IrCu2Al3 in P-3m1 by mBEEF → formation energy from the elements -0.60 eV per atom
Na2BaSrSb2 in P-4m2, with the lattice vectors of Na2BaSrAs2 by HISS (remark: without LO-TO splitting) → maximum zone-center phonon frequency (no LO-TO splitting) 195 cm-1